Simulation summary

DFT-HSE06 predicts that the Hf$_{\mathrm{Zr}}$-O$_{\mathrm{i}}$ associate in monoclinic zirconium oxide (space group P2$_{1}$/c, No. 14) (charge +1, spin 1/2, about C1 symmetry, nucleus: Zr with 8 O at 2.10 to 2.30 Å, 2.19 Å from the atom with the most spin) (remark: this charge is never the stable one; the isotropic part is numerically unsure by about 3 MHz; the isotropic part lacks core polarization) has a smallest-magnitude principal value of the ⁹¹Zr hyperfine tensor of 9.08 MHz, a zirconium-91 principal hyperfine coupling (intermediate in magnitude) of 9.73 MHz and a zirconium-91 principal hyperfine coupling (largest in magnitude) of 10.2 MHz.